| crystal | symmetry | case | theory | remark | result | observed |
|---|---|---|---|---|---|---|
| AuHf2W | P4/mmm, no. 123 | - | r2SCAN | without LO-TO splitting | top optical phonon 166 cm⁻¹ | - |
| CNbSiTi | P-3m1, no. 164 | - | r2SCAN | - | density of states within about 0.2 eV of the Fermi level 0.393 states/eV per atom | - |
| AsAuP | P3m1, no. 156 | - | PBEsol | - | energy of formation 0.1 eV per atom | - |
| Rh3V | Pm-3m, no. 221 | +1.5% strain applied along the [111] axis | MACE-MPA-0 (machine-learned potential) | - | energy relative to the unstrained cell 4.101 meV/atom; uniaxial stress, positive in tension 6.224 GPa | - |
| LiSeO3F | C2/m | - | HSE06+D3(BJ) | - | volume 14 Å³ per atom | - |
| HfRuNiSi2 | I-4m2 | - | PBEsol | - | density of states within about 0.2 eV of the Fermi level 0.454 states/eV per atom; shear modulus (Hill average) 95.16 GPa; Young's modulus (Hill average) 246.8 GPa; elastic constant C11 295.1 GPa; elastic constant C12 155.8 GPa; elastic constant C13 143.8 GPa | - |
| Ge2N8Si3Sn | Pm, no. 6 | - | PBEsol | - | volume 12 Å³ per atom | - |
| CsF6RbSn2 | Pm, no. 6 | with the lattice vectors of CsRbGe2F6 | HSE06 | - | lowest optical phonon at the zone centre (negative if imaginary) 34.06 cm⁻¹ | - |
| Br2ClI3Rb2Zr | Cm, no. 8 | - | HSE06 | - | volume 41 Å³ per atom | - |
| chalcopyrite ZnSiP2 | I-42d | - | M06-SX | - | calculated band gap 2.0 eV | band gap = 2.1 eV (chalcopyrite) |
| Al2As4Ca3 | C2/c, no. 15 | - | MN12-SX | - | calculated band gap 1.9 eV | - |
| wurtzite BP | - | (0001) in-plane biaxial strain of -3% | HSE06 | - | calculated band gap 1.3 eV | unstrained BP (F-43m): band gap = 2.1 eV (indirect) |
| LiS2Y | I41/amd, no. 141 | (001) in-plane biaxial strain of +1.6% | r2SCAN | - | volume 21 Å³ per atom | - |
| AsCuNaO4 | I-4, no. 82 | - | MACE-MPA-0 (machine-learned potential) | - | shear modulus (Hill average) 15.38 GPa; Young's modulus (Hill average) 41.04 GPa; elastic constant C11 107.2 GPa; elastic constant C12 41.50 GPa; elastic constant C13 35.20 GPa; elastic constant C33 30.81 GPa | - |
| Pd2Ga3 | P-3m1 | - | optB88-vdW | doubtful: the pseudopotential, basis or grid may have caused an error | lowest optical phonon at the zone centre (negative if imaginary) 109.0 cm⁻¹ | - |
| h-BN | P63/mmc | +1.2% shear strain between [11-20] and [0001] | r2SCAN+rVV10 | - | energy relative to the unstrained cell 0.023 meV/atom; shear stress 0.073 GPa | - |
| Al5N2P2As | Imm2 | - | PBEsol | - | calculated band gap 1.1 eV | - |
| ZnSiPAs | I212121 | - | HSE06 | - | lattice constant a 5.491 Å; lattice constant b 5.536 Å; lattice constant c 10.70 Å; density 4.070 g/cm³; mean distance to the nearest neighbour 2.321 Å; mean distance from As to its 4 nearest neighbours 2.399 Å | - |
| GaPt2SbZr2 | I-42d, no. 122 | pressure: 4 GPa | SCAN0 | - | calculated band gap 2.3 eV | - |
| AsCa3I2MgP | Pm, no. 6 | - | HISS+SOC | - | volume 30 Å³ per atom | - |
| Ti6SnTe2 | P-62m | - | SCAN | - | net moment 0.2 μB per atom | - |
| HfMo3S7Te | P3m1, no. 156 | - | HSE06+D3(BJ) | - | bulk modulus 67 GPa | - |
| CsH2N | Cm | - | vdW-DF2 | - | volume 20 Å³ per atom | - |
| Bi3SbSeTe5 | Cm, no. 8 | - | r2SCAN+D3(BJ) | - | mean distance from Sb to its 6 nearest neighbours 3.055 Å; mean distance from Bi to its 6 nearest neighbours 3.110 Å | - |
| CsInS2 | I4/mcm | - | PBEsol | without LO-TO splitting | top optical phonon 326 cm⁻¹ | - |
| Pb3Se2Te3Zn2 | R3m, no. 160 | - | PBE0 | - | calculated band gap 1.4 eV | - |
| Au6Cu | P4/mmm, no. 123 | - | HISS+SOC | - | density of states within about 0.2 eV of the Fermi level 0.222 states/eV per atom | - |
| Al4GaNi | P4/mmm, no. 123 | - | r2SCAN | without LO-TO splitting | top optical phonon 347 cm⁻¹ | - |
| AuHg2BSe4 | I-4 | - | HSE06 | - | calculated smallest direct gap 0.161 eV | - |
| GeNi3Zn3 | R-3m, no. 166 | - | vdW-DF-C09 | doubtful | density of states within about 0.2 eV of the Fermi level 0.472 states/eV per atom | - |
| Au2NiSn2 | P-6m2, no. 187 | - | HSE06 | without LO-TO splitting | top optical phonon 186 cm⁻¹ | - |
| CdIn2MgPt2 | P-4m2, no. 115 | - | HSEsol | - | calculated band gap 0.0 eV | - |